First-principles data

elementary step Ir(CH2CHCH2)3* → Ir(CH2CHCH2)2(CH2CHCH)* + H* on NH-covered Ir(111) with 3.7 preadsorbed NH per nm², supercell area of 1.61 nm² / optB88-vdW//rev-vdW-DF2 (remark: the same calculation in rev-vdW-DF2 missed its lab check on clean surfaces' barriers; counts from the reactant's rearranged layer; the top may be too high, as its layer is in a higher form than the reactant's; the search may have missed a lower arrangement of the layer; the barrier may be far too high, as the top wasn't joined to the reactant; the barrier may be too low, as DFT didn't follow the whole path; any barrier to entering the layer is left out; no saddle, as the path falls straight to the products) / energy of the proposed path's top relative to the gas-phase reactant: 0.00 eV
reaction Al(Me-amd)I2* → Al(Me-amd)I* + I* on Al-terminated NiAl(100), Me-amd: N,N'-dimethylacetamidinate / r2SCAN+rVV10//rev-vdW-DF2 (remark: the same calculation in rev-vdW-DF2 missed its lab check; close to its periodic image, so may depend on the cell's size; no saddle was found on the path) / energy of the proposed path's top relative to the gas-phase reactant: -3.65 eV
reaction IrCl3* → IrCl2* + Cl* on Si-terminated IrSi(011) (axes b < a < c) precovered with 7.6 Si per nm², supercell area of 1.57 nm² / RPBE//rev-vdW-DF2 (remark: no saddle, as the path falls straight to the products; the top lies below the separated reactants or products) / energy of the proposed path's top relative to the gas-phase reactant: -4.99 eV
bond scission in MoF5* giving MoF4* + F* on Si-terminated tetragonal MoSi2(112) after adsorption of an additional 16.9 Si atoms nm⁻², supercell area of 1.24 nm² / RPBE//rev-vdW-DF2 (remark: the layer has a lower arrangement that the search missed; the surface itself rearranges; counts from the reactant's rearranged layer; no saddle, as the path falls straight to the products; the top lies below the separated reactants or products) / energy of the proposed path's top relative to the gas-phase reactant: -0.95 eV
elementary step Mo((CH3)3CN)2Cl2* → Mo((CH3)3CN)Cl2* + (CH3)3CN* on an Zn-precovered (14.3 nm⁻²) Mo(110) slab, supercell area of 1.75 nm² / RPBE//rev-vdW-DF2 (remark: the barrier may be far too high, as the top wasn't joined to the reactant; no saddle, as the path falls straight to the products) / energy of the proposed path's top relative to the gas-phase reactant: 2.09 eV
dissociation of adsorbed Si2H6 into 2 SiH3* on Si-terminated tetragonal WSi2(112) precovered with 8.0 Cl atoms nm⁻², supercell area of 1.24 nm² / r2SCAN+rVV10//rev-vdW-DF2 (remark: the same calculation in rev-vdW-DF2 missed its lab check on clean surfaces' barriers; the layer has a lower arrangement that the search missed; the surface itself rearranges; may include a further rebuilding of the surface; no saddle, and the path may rise further) / energy of the proposed path's top relative to the gas-phase reactant: 2.61 eV
dissociation of adsorbed Ni(CH2CHCH2)2 into adsorbed Ni(CH2CHCH2) and CH2CHCH2 on the Ni/Si-terminated NiSi(111) surface bearing 2.6 N(CH3)2 per nm², supercell area of 1.16 nm² / RPBE//rev-vdW-DF2 (remark: the layer rearranges into a higher form than its reference, and a lower one may exist; any barrier to entering the layer is left out; no saddle was found on the path) / energy of the proposed path's top relative to the gas-phase reactant: 1.16 eV
the reaction MoCl4* → MoCl3* + Cl* on Si-terminated Mo3Si(110) precovered with 17.7 Mo per nm², 1.35 nm² cell / RPBE//rev-vdW-DF2 (remark: no saddle, as the path falls straight to the products; a reactant or product has no intact minimum) / energy of the proposed path's top relative to the gas-phase reactant: -5.81 eV